Simulation summary

PBEsol run on Pb3SnS4 (Cmmm) finished: formation energy = -0.52 eV/atom
PBEsol run on VHfO4 (Pmmn), external pressure of 8 GPa finished: lattice constant a = 3.435 Å, lattice constant b = 3.385 Å, lattice constant c = 9.900 Å, density = 8.464 g/cm³, mean distance to the nearest neighbour = 1.965 Å, mean distance from the V site to its 4 nearest neighbours = 1.930 Å
PBE run on BaGeMoO6 (P312) (remark: without LO-TO splitting) finished: highest zone-center phonon frequency = 731 cm-1
rigid-ion Morse (force field) run on TiSiO4 (P2) finished: shear modulus (Hill average) = 23.59 GPa, Young's modulus (Hill average) = 49.66 GPa, Poisson's ratio (Hill average) = 0.053, longitudinal speed of sound in a polycrystal = 4.476 km/s, transverse speed of sound in a polycrystal = 3.076 km/s, elastic Debye temperature = 399.6 K